We ran r2SCAN meta-GGA on a film of Zn on AlSb(110) and found that its interface energy E<sub>int</sub> is 0.720 J/m².
We ran r2SCAN+rVV10 on Cu3Au-type PaIr<sub>3</sub>(110) on top of monoclinic Cu<sub>2</sub>GeSe<sub>3</sub>(010) (remark: this method failed a lab check: work of separation) and found that its work of separation is 2.92 J/m².
When Ge0.90625Sn0.09375/Hg0.1875Zn0.8125Se on GaAs(110) is calculated with HSE06 with spin–orbit coupling (remark: this method failed a lab check: barrier for electrons), the conduction band offset of Hg<sub>0.1875</sub>Zn<sub>0.8125</sub>Se with respect to Ge<sub>0.90625</sub>Sn<sub>0.09375</sub> is -0.0449 eV.
We ran r2SCAN meta-GGA on KBiF4 (space group P4/mmm) and found that its shear modulus G is 30 GPa and its tensile modulus is 77 GPa.
We ran r2SCAN with hybrid band edges on a GaN channel with an a-La<sub>0.8</sub>Si<sub>0.2</sub>O<sub>1.37</sub>N<sub>0.15</sub> dielectric (remark: a learned potential made the glass; this method failed a lab check: barrier for electrons) and found that its electron barrier height is 1.96 eV.
When the (110) surface of HfCuGeAs (space group P4/nmm) is calculated with r2SCAN meta-GGA, the surface energy σ is 1.36 J/m².
We ran HSE06 with spin–orbit coupling on the SiGe (Ge content 21.875%)/SiGe (Ge content 6.25%) heterojunction, (001) orientation, at the in-plane lattice constant of Si and found that its conduction band offset of Si<sub>0.9375</sub>Ge<sub>0.0625</sub> with respect to Si<sub>0.78125</sub>Ge<sub>0.21875</sub> is -0.0476 eV, its valence band offset of Si<sub>0.78125</sub>Ge<sub>0.21875</sub> with respect to Si<sub>0.9375</sub>Ge<sub>0.0625</sub> is 0.165 eV, its calculated E<sub>g</sub>(Si<sub>0.78125</sub>Ge<sub>0.21875</sub>) is 0.956 eV and its calculated E<sub>g</sub>(Si<sub>0.9375</sub>Ge<sub>0.0625</sub>) is 1.07 eV.
We ran r2SCAN+rVV10 on cubic RhSi(100) on top of L12 Ni<sub>3</sub>Si(100) and found that its work of separation is 4.93 J/m², its shortest film–substrate distance is 2.24 angstrom and its ΔΦ (RhSi relative to Ni<sub>3</sub>Si) is -0.391 eV.
We ran r2SCAN+rVV10 on cubic ScAuSn(100) on top of cubic BaSnO<sub>3</sub>(100) and found that its work of separation is 2.24 J/m², its shortest film–substrate distance is 2.01 angstrom and its interface dipole potential is 0.566 eV.
We ran r2SCAN+rVV10 with HSE06 band edges on tetragonal CuMnAs(001)/cubic AlP(100) (remark: this method failed a lab check: a barrier's change between two metals on one substrate) and found that its n-type Schottky barrier is 0.912 eV and its p-type Schottky barrier is 1.35 eV.
When the CdSe/ZnMgTe (Zn content 87.5%) heterojunction, (001) orientation, at the in-plane lattice constant of ZnTe is calculated with HSE06 with spin–orbit coupling, the conduction band offset of Zn<sub>0.875</sub>Mg<sub>0.125</sub>Te with respect to CdSe is 1.37 eV, the valence band offset of CdSe with respect to Zn<sub>0.875</sub>Mg<sub>0.125</sub>Te is -0.733 eV, the calculated E<sub>g</sub>(CdSe) is 1.38 eV and the calculated E<sub>g</sub>(Zn<sub>0.875</sub>Mg<sub>0.125</sub>Te) is 2.02 eV.
When a vertical YOI/ZrSeS heterostructure of monolayers is calculated with r2SCAN+rVV10, the E<sub>bind</sub> is 11.8 meV/Å^2, the interlayer distance is 3.59 angstrom and the interface dipole energy is -0.0873 eV.